NbTiF<sub>6</sub> (space group Fm-3m) | PBEsol+SOC (remark: doubtful: a missing or small moment may come from starting with too little spin, or none) | net spin moment: 0.0 μB/atom